Computed values

crystal, symmetry, theory, mean atomic volume [A^3/atom]
Ga₄PtPd₂Ba, "R-3m, No. 166", r2SCAN, 19.7